Simulation summary

When YPd5Tl2 [I4/mmm, no. 139] is calculated with r2SCAN meta-GGA, the atomic volume is 18.1 Å3/atom.
When Ta3GaN [Cmcm, no. 63] is calculated with r2SCAN meta-GGA, the B_0 is 246 GPa.
We ran r²SCAN+rVV10 on CsRbAuTl2In4 [I4mm, no. 107] and found that its G is 10 GPa and its modulus of elasticity in tension is 27 GPa.
When BaSrO2 [R-3m, no. 166] is calculated with r²SCAN+rVV10, the heat of formation is -2.92 eV atom⁻¹.
We ran derived from HSE06, and from the study of doping limits (r²SCAN, against HSE06's band edges) on yttrium oxyselenide [P-3m1, no. 164] and found that its energy span from the hole-doping limit to the electron-doping limit is 4.34 eV.
We ran r2SCAN meta-GGA on NiPt3 [P-3m1, no. 164] and found that its atomic volume is 14.5 Å3/atom.
When Li on Zn's site in NaZn2AlO4 [Pmn21] is calculated with derived from HSE06, and from the study of a defect (r²SCAN, against HSE06's band edges, with one trapped carrier's self-interaction removed), the energy separation between the dopant's acceptor level and the closer band edge is 1.35 eV.
We ran DFT-LDA on Pt10Au3Hg2B2 [P31m] and found that its heat of formation is -0.09 eV atom⁻¹.